{"formula": "LaNi2P2", "sg": "P4/nmm", "xc": "r2SCAN, Reuss's bound at 300 K", "r2SCAN Reuss-averaged bulk modulus at room temperature [GPa]": 128.6}
{"formula": "Ba3Hf2O7", "sg": "No. 139", "xc": "r2SCAN, Reuss's bound at 300 K", "r2SCAN Reuss-averaged bulk modulus at room temperature [GPa]": 128.4}
{"formula": "MgTi3N4", "sg": "No. 221", "xc": "r2SCAN, Reuss's bound at 300 K", "r2SCAN Reuss-averaged bulk modulus at room temperature [GPa]": 256.8}
{"formula": "LiSn4Se8", "sg": "No. 216", "xc": "r2SCAN+rVV10, Reuss's bound at 300 K", "r2SCAN Reuss-averaged bulk modulus at room temperature [GPa]": 41.0}